DFT results

Compound & Symmetry & Theory & Volume [Å³ per atom] \\
\hline
BaCaGe & P6_3/mmc & DFT (PBE) & 34.0 \\